When HfMoCN (space group P-6) is calculated with MACE-MPA-0 (machine-learned potential), the shear modulus (Hill average) is 58.85 GPa, the Young's modulus (Hill average) is 161.5 GPa, the elastic constant C11 is 260.7 GPa, the elastic constant C12 is 190.0 GPa, the elastic constant C13 is 145.4 GPa and the elastic constant C33 is 431.3 GPa.

When the Hf-Ru-Ni compound Hf₂Ru₃Ni (space group R-3m) is calculated with PET-OMat-S (machine-learned potential), the shear modulus (Hill average) is 61.06 GPa, the Young's modulus (Hill average) is 166.9 GPa, the elastic constant C11 is 306.7 GPa, the elastic constant C12 is 203.3 GPa, the elastic constant C13 is 135.3 GPa and the elastic constant C33 is 317.5 GPa.

We ran MACE-MPA-0 (machine-learned potential) on TiGeTe4 (space group P21212) and found that its shear modulus (Hill average) is 13.82 GPa, its Young's modulus (Hill average) is 37.10 GPa, its highest zone-centre vibration of the computed cell is 173.6 cm⁻¹, its Poisson's ratio (Hill average) is 0.342, its longitudinal speed of sound in a polycrystal is 3.079 km/s and its transverse speed of sound in a polycrystal is 1.508 km/s.

When the Au-In-Sn compound Au₂InSn₇ (space group P1) is calculated with PET-OMat-S (machine-learned potential), the shear modulus (Hill average) is 11.47 GPa, the Young's modulus (Hill average) is 32.02 GPa, the highest zone-centre vibration of the computed cell is 129.9 cm⁻¹, the energy of mixing from AuSn4 and AuIn4 in the Ccce structure is -7.319 meV/atom, the Poisson's ratio (Hill average) is 0.396 and the longitudinal speed of sound in a polycrystal is 2.804 km/s.